DFT results

Compound  Symmetry  System  Functional  Result
In3GaSe2S2  R3m  -  PBEsol+D3  bulk modulus 39 GPa
Ru4Y2Ge2AsP  Amm2  -  WC  density of states within about 0.4 eV of the Fermi level 0.404 states/eV per atom
Ga5InSb6  R3  (0001) plane strained biaxially by +2%  DFT-PBEsol  energy relative to the unstrained cell 8.018 meV/atom; mean in-plane stress, positive in tension 2.027 GPa
Ra2TeF2  I4/mmm  -  DFT-HSE06  lattice constant a 4.488 Å; lattice constant c 14.49 Å; density 7.027 g/cm³; mean distance to the nearest neighbour 2.945 Å; mean distance from Te to its 20 nearest neighbours 4.116 Å